DFT results

Compound; Space group; Method; Colour CIELAB (L*); Colour CIELAB (a*); Colour CIELAB (b*); Colour CIELAB (C*)
Pt7Ga3; C2/m, #12; r2SCAN; 80; -2; 2; 3
HfCuGe; P63/mmc, #194; r2SCAN; 77; 2; 6; 6
Ca3Mg9Ag2; Immm, #71; r2SCAN; 91; -1; 5; 5
Mg6AlSn; P4/mmm, #123; r2SCAN; 91; 0.00; -2; 2
RhPdGe; Pnma, #62; r2SCAN; 78; -2; 4; 5
Cs2Pd2Au; R-3m, #166; r2SCAN+rVV10; 67; 2; 6; 6
La2Au3ZnSi4; P-4m2, #115; r2SCAN; 77; -1; -1; 1
ordered CaAu2Ga0.5Al1.5; P-4m2, #115; r2SCAN; 87; -4; 2; 4
WPt12Cu3; P4/mmm, #123; r2SCAN; 85; 1; 3; 3
Ti2FeRh; P4/mmm, #123; r2SCAN; 76; 2; 2; 3
Nb3Ge2; P4/mbm, #127; r2SCAN; 77; 3; 4; 5
CaMg6Cu6; Immm; r2SCAN; 91; -1; 14; 14
Pd4AuTe8; R-3m; r2SCAN+rVV10; 82; 0.00; 3; 3
Nb3S4; P63/m, #176; r2SCAN; 71; -4; 0.00; 4
Pt6Cu5Sn; Cmmm; r2SCAN; 79; 3; 1; 3
Fe2CoSn; F-43m, #216; r2SCAN; 81; 3; 8; 9